Br1 Cl2 Rb1 (No. 166), +2% biaxial strain in the (0001) plane, other dimensions held by DFT-HSE06 (remark: doubtful) -> harmonic average of the effective mass of holes over crystal directions 2.500 m_e
F4 Fe1 K2 O2 (No. 12) by DFT-r2SCAN (remark: doubtful: two programs disagree under PBEsol) -> harmonic average of the effective mass of holes over crystal directions 6.214 m_e
C4H6Cl10Si4 (No. 2), at 8 GPa by r²SCAN+rVV10 -> harmonic average of the effective mass of holes over crystal directions 1.622 m_e
As4 Ga3 In5 P4 (No. 8) by DFT-PBEsol (remark: doubtful: the gap is so narrow that the bands may be inverted) -> harmonic average of the effective mass of holes over crystal directions 0.067 m_e
Ag1 I6 Na1 (No. 2), +1.5% biaxial strain in the (001) plane by GLLB-SC (remark: doubtful) -> harmonic average of the effective mass of holes over crystal directions 0.467 m_e
ordered Hf0.75Zr0.25O2 (No. 121), -2% biaxial strain in the (001) plane by DFT (LDA) (remark: doubtful) -> harmonic average of the effective mass of holes over crystal directions 1.174 m_e
Ge1 N1 O2 Y1 (No. 24), on the lattice of YTiNO2 by DFT-r2SCAN -> harmonic average of the effective mass of holes over crystal directions 1.521 m_e
H4 In4 K1 P4 Rb3 (No. 160) by DFT-HSE06 (remark: doubtful: two programs disagree under PBEsol) -> harmonic average of the effective mass of holes over crystal directions 0.310 m_e
Ba5SrTi4O14 (Amm2) by LAK (remark: doubtful) -> harmonic average of the effective mass of holes over crystal directions 1.468 m_e
As3 N5 (No. 15), at 15 GPa by DFT-PBEsol -> harmonic average of the effective mass of holes over crystal directions 0.859 m_e
Ge2 I6 Mg1 (No. 12) by MS-PBEl -> harmonic average of the effective mass of holes over crystal directions 0.934 m_e
CaIrO3-type alumina (No. 63), at 4.5 GPa by DFT-r2SCAN -> harmonic average of the effective mass of holes over crystal directions 1.063 m_e
Mg2ZrTiO6 (P4/mmm) by AM05+U (remark: doubtful) -> harmonic average of the effective mass of holes over crystal directions 1.663 m_e
ordered Mg0.5Zn0.5S (No. 156) by DFT (LDA) -> harmonic average of the effective mass of holes over crystal directions 0.497 m_e
InGa5BP7 (R3m) by AK13 (remark: doubtful: the gap is so narrow that the bands may be inverted) -> harmonic average of the effective mass of holes over crystal directions 0.452 m_e
Hg2 Mg1 Te4 Zn1 (No. 115), -0.5% uniaxial strain along [001] by DFT-r2SCAN -> harmonic average of the effective mass of holes over crystal directions 0.163 m_e, strain energy 0.068 meV atom⁻¹, uniaxial stress (+ tensile, − compressive) -0.131 GPa
Al2 As1 Ca4 Ge2 P1 (No. 6) by mTASK -> harmonic average of the effective mass of holes over crystal directions 0.282 m_e
AlS (Pnnm) by DFT-PBEsol -> harmonic average of the effective mass of holes over crystal directions 0.827 m_e, Hill shear modulus 15.83 GPa, modulus of elasticity (Hill average) 40.40 GPa, Poisson's ratio (Voigt–Reuss–Hill average) 0.276, longitudinal acoustic velocity (polycrystalline average) 4.855 km s⁻¹
C4H6O2S2 (No. 2) by r²SCAN+D4 (remark: doubtful) -> harmonic average of the effective mass of holes over crystal directions 5.770 m_e
Cl2 H5 N1 (No. 44), +5.4% shear strain between [010] and [001] by r²SCAN+D3(BJ) (remark: doubtful) -> harmonic average of the effective mass of holes over crystal directions 1.736 m_e
As3 B7 N2 P2 (No. 8) by r²SCAN+rVV10 -> harmonic average of the effective mass of holes over crystal directions 0.285 m_e
B2 Ge1 Mn1 O6 (No. 148), spins ferromagnetic by mTASK (remark: doubtful) -> harmonic average of the effective mass of holes over crystal directions 3.128 m_e
Ag2 Cl4 Mn1 (No. 82) by DFT-PBEsol -> harmonic average of the effective mass of holes over crystal directions 1.153 m_e, max. atomic spin moment ms 4.211 μ_B
Bi1 Ge1 S4 Sb1, ultrathin sheet by DFT-PBEsol -> harmonic average of the effective mass of holes over crystal directions 0.675 m_e